When hexagonal NaAuTe (11-20) [P6<sub>3</sub>/mmc] (4.7 Å film) is calculated with PBE+D4, the E<sub>vac</sub> − E<sub>CBM</sub> is 3.0 eV.